Simulation summary

Cd2ZnTi (P4/mmm) by HSE06 hybrid DFT -> volume 18.2 Å³/atom